2H-CrS₂ | HSE06+D3 | maximum on-site magnetic moment 2.01 Bohr magnetons | net magnetization 0.00 T
BaBrSi (I-4) | DFT-r2SCAN | formation enthalpy -1.40 eV atom⁻¹
Rb2CdGe (Cmcm), start: HSE06 | GW (G₀W₀@HSE06) | theoretical band gap 0.81 eV
Ag₃CuMg₄Sb₄ (I-4m2) | r2SCANh | V/N 21.6 Å3/atom